First-principles data

| Formula | System | Theory | Remark | Result |
|---|---|---|---|---|
| bare TiN(100) | reaction Mo(cht)(CO)3 → Mo(cht)(CO)2* + CO* (Mo(cht)(CO)3 = tricarbonyl(cycloheptatriene)molybdenum) at a full inhibitor layer of acetylacetone (enol) (bound by Hacac → C5H7O2* + ½ H2; 3.4 per nm²), 1.78 nm² cell, gas at 10 Pa | transition-state theory on r²SCAN+rVV10 | not checked against measurements; from a constrained structure, not a true saddle; its electronic state is in doubt; with estimated vibrations | Arrhenius activation energy of the reaction from the adsorbed state (250 °C) 4.14 eV; log10 of the prefactor of the reaction from the adsorbed state in s⁻¹ (250 °C) 10.8; log10 of the rate constant of the reaction from the adsorbed state in s⁻¹ (250 °C) -29.1 |
| amorphous SiO2 with 4.1 OH per 100 Å² of surface | reaction C10H23Si* + H2 → C10H24Si + H* at a full inhibitor layer of (dimethylamino)dimethyl(octyl)silane (bound by SiMe2(nOct)(NMe2) + H* → SiC10H23* + C2H7N; 2.8 per nm²), 1.45 nm² supercell, gas pressure 10 Pa | transition-state theory on r²SCAN+rVV10 | this method missed its lab check on layers' densities and losses; crowded by its periodic images; one patch of a glass that a learned potential made; the reference surface relaxed to a lower form; the slab has a lower form | Arrhenius activation energy of the reaction from the adsorbed state (250 °C) 2.41 eV; log10 of the prefactor of the reaction from the adsorbed state in s⁻¹ (250 °C) 10.9; log10 of the rate constant of the reaction from the adsorbed state in s⁻¹ (250 °C) -12.3; log10 of the reverse rate constant in s⁻¹ (250 °C) -1.5; log10 of the reaction probability per collision (250 °C) -26.3 |
| amorphous HfO2 with 6.7 OH per nm² | reaction O-H* + InMe3 → O-InMe2* + CH4 (InMe3 = trimethylindium) at a full inhibitor layer of (dimethylamino)trimethylsilane (bound by SiMe3(NMe2) + H* → SiC3H9* + C2H7N; 2.5 per nm²), less one molecule per cell,, 1.19 nm² cell, gas at 10 Pa | transition-state theory on r²SCAN+rVV10 | not checked against measurements; one patch of a glass that a learned potential made; with estimated vibrations | Arrhenius activation energy of the reaction from the adsorbed state (250 °C) 0.86 eV; log10 of the prefactor of the reaction from the adsorbed state in s⁻¹ (250 °C) 13.2; log10 of the rate constant of the reaction from the adsorbed state in s⁻¹ (250 °C) 4.9; log10 of the reverse rate constant in s⁻¹ (250 °C) 4.2; log10 of the reaction probability per collision (250 °C) -3.2 |